Calculated properties

| Compound | Space group | Method | Magnetic moment [μB/atom] |
|---|---|---|---|
| LiLaTe2 | No. 62 | DFT-PBE | 0.00 |